formula  space group  functional  result  experimental value
TiVMn2  Fm-3m, #225  DFT-r2SCAN  crystal density 6.64 g/cm³; formation energy with respect to competing phases 22 meV per atom; atomization energy per atom 4.11 eV/atom; total density of states (TDOS) at E_F 0.66 per eV per atom  -
Ca3Ag4Au3  Pnma  DFT-r2SCAN  crystal density 8.65 g/cm³; formation energy with respect to competing phases 14 meV per atom; total density of states (TDOS) at E_F 0.33 per eV per atom  -
PtThO  P4/nmm, #129  DFT-r2SCAN  crystal density 13.50 g/cm³; formation energy with respect to competing phases 194 meV per atom; atomization energy per atom 7.39 eV/atom  -
MnRhTe  F-43m, #216  DFT-r2SCAN  crystal density 8.20 g/cm³; formation energy with respect to competing phases 25 meV per atom; atomization energy per atom 4.10 eV/atom; total density of states (TDOS) at E_F 0.43 per eV per atom  -
K3NaNp2O6  C2/m, #12  DFT-r2SCAN  crystal density 5.92 g/cm³; atomization energy per atom 5.10 eV/atom  -
Fe16Al6GeO32  P1  DFT-r2SCAN  crystal density 4.80 g/cm³; formation energy with respect to competing phases 66 meV per atom; atomization energy per atom 5.51 eV/atom  -
BaTaCu2As3  Pnma, #62  DFT-r2SCAN  crystal density 7.83 g/cm³; atomization energy per atom 4.37 eV/atom; total density of states (TDOS) at E_F 0.157 per eV per atom  -
Ti2Pt3Ag  Pbcm, #57  DFT-r2SCAN  crystal density 13.82 g/cm³; formation energy with respect to competing phases 52 meV per atom; atomization energy per atom 5.68 eV/atom; total density of states (TDOS) at E_F 0.49 per eV per atom  -
lanthanum dihydride  Pnma, #62  DFT-r2SCAN  crystal density 5.61 g/cm³; formation energy with respect to competing phases 155 meV per atom; atomization energy per atom 3.45 eV/atom; total density of states (TDOS) at E_F 0.54 per eV per atom  LaH2 (fcc, Fm-3m): density = 5.14 g/cm³
PtGa2SiS6  P21/c, #14  r2SCAN+rVV10  crystal density 4.45 g/cm³; formation energy with respect to competing phases 20 meV per atom; atomization energy per atom 4.26 eV/atom  -
Y2Cu5Bi  Amm2, #38  DFT-r2SCAN  crystal density 7.82 g/cm³; formation energy with respect to competing phases 36 meV per atom; atomization energy per atom 4.14 eV/atom; total density of states (TDOS) at E_F 0.38 per eV per atom  -
Tl2Bi2Te  R-3m, #166  DFT-r2SCAN  crystal density 8.61 g/cm³; formation energy with respect to competing phases 31 meV per atom; atomization energy per atom 2.39 eV/atom; total density of states (TDOS) at E_F 0.04 per eV per atom  -